bare Mo(110), MoOCl4 adsorbed on a full inhibitor layer of 3-hexyne (bound by hexyne → C6H9* + ½ H2; 3.3 per nm²), 1.54 nm² cell by rev-vdW-DF2//r2SCAN+rVV10 (remark: not checked against measurements; the adsorbed precursor is ionized, so this holds only at about one per cell) → molecular adsorption energy (negative if bound) -1.57 eV
amorphous Ta2O5 with 4.7 OH/nm², bis(cyclopentadienyl)ruthenium adsorbed, lateral cell area: 1.27 nm² by HSE06-D3(BJ)//r2SCAN+rVV10 (remark: not checked against measurements; one patch of a glass that a learned potential made; the slab has a lower form) → molecular adsorption energy (negative if bound) -1.32 eV
amorphous SiO2 with 4.1 OH per nm², tricarbonyl(trimethylenemethane)ruthenium adsorbed on a full inhibitor layer of trimethoxy(propyl)silane (bound by Si(nPr)(OMe)3 + H* → SiC5H13O2* + CH4O; 2.8 per nm²), less one molecule per cell,, 1.45 nm² cell by ωB97M-V//r2SCAN+rVV10 (remark: not checked against measurements; one patch of a glass that a learned potential made; the slab has a lower form) → molecular adsorption energy (negative if bound) -0.88 eV
a-Si3N4 with 4.3 NH2/nm² and 4.3 NH/nm², Mo(CO)6 adsorbed on a full inhibitor layer of butanoic acid (bound by nPrCOOH + NH2* → C4H7O2* + NH3; 4.3 per nm²), lateral cell area: 1.16 nm² by optB88-vdW//r2SCAN+rVV10 (remark: not checked against measurements; one patch of a glass that a learned potential made; the slab has a lower form) → molecular adsorption energy (negative if bound) -0.67 eV
amorphous HfO2 with 6.7 OH/nm², (benzene)(1,3-cyclohexadiene)ruthenium adsorbed, lateral cell area: 1.19 nm² by HSE06-D3(BJ)//r2SCAN+rVV10 (remark: not checked against measurements; one patch of a glass that a learned potential made) → molecular adsorption energy (negative if bound) -1.52 eV
bare Cu(111), tetrakis(dimethylamido)hafnium adsorbed on a full inhibitor layer of pyridine (bound by pyridine → C5H4N* + ½ H2; 4.7 per nm²), less one molecule per cell,, 1.48 nm² cell by rev-vdW-DF2//r2SCAN+rVV10 (remark: not checked against measurements) → molecular adsorption energy (negative if bound) -0.77 eV
bare TiN(100), tricarbonyl(2,3-dimethylbutadiene)ruthenium adsorbed, 1.16 nm² cell by rev-vdW-DF2//r2SCAN+rVV10 (remark: not checked against measurements) → molecular adsorption energy (negative if bound) -1.26 eV
bare W(110), tetrakis(dimethylamido)hafnium adsorbed on a full inhibitor layer of 3-hexyne (bound by hexyne → C6H9* + ½ H2; 3.4 per nm²), 1.48 nm² cell by rev-vdW-DF2//r2SCAN+rVV10 (remark: not checked against measurements) → molecular adsorption energy (negative if bound) -0.62 eV
bare Ru(0001), bis(2,4-dimethylpentadienyl)ruthenium adsorbed on a full inhibitor layer of aniline (bound by aniline → C6H6N* + ½ H2; 1.9 per nm²), 1.57 nm² cell by optB88-vdW//r2SCAN+rVV10 (remark: not checked against measurements) → molecular adsorption energy (negative if bound) -1.17 eV
OH-terminated disordered RuO2 layer on Ru(0001) at 3.8 OH/nm², modelling native ruthenium oxide, MoCl5 adsorbed on a full inhibitor layer of acetic acid (bound by AcOH + OH* → C2H3O2* + H2O; 3.8 per nm²), lateral cell area: 1.57 nm² by rev-vdW-DF2//r2SCAN+rVV10 (remark: not checked against measurements; its electronic state is in doubt; one patch of a glass that a learned potential made) → molecular adsorption energy (negative if bound) -1.10 eV
amorphous Al2O3 with 7.2 OH/nm², MoCl5 adsorbed on a full inhibitor layer of benzotriazole (bound by benzotriazole + OH* → C6H4N3* + H2O; 3.6 per nm²), lateral cell area: 1.11 nm² by HSE06-D3(BJ)//r2SCAN+rVV10 (remark: not checked against measurements; includes a rearrangement of the surface; one patch of a glass that a learned potential made; the slab has a lower form) → molecular adsorption energy (negative if bound) -0.71 eV